DFT results

| Formula | System | Functional | Remark | Closest approach of the molecule's F to any surface Al atom [Å] | h(Mo) of the precursor above the uppermost heavy atom of the unperturbed layer [Å] | Total Bader charge of the adsorbed molecule [e] |
|---|---|---|---|---|---|---|
| non-crystalline Al₂O₃ with 7.2 surface OH groups per square nanometer | MoF6 adsorbed on a full inhibitor layer of acetic acid (bound by AcOH + OH* → C2H3O2* + H2O; 5.4 per nm²), less one molecule per cell,, slab cell with a surface area of 1.11 nm² | r²SCAN+rVV10 | one patch of a glass that a learned potential made; the reference layer relaxed to a lower form; the slab has a lower form | 2.97 | -1.5 | -0.08 |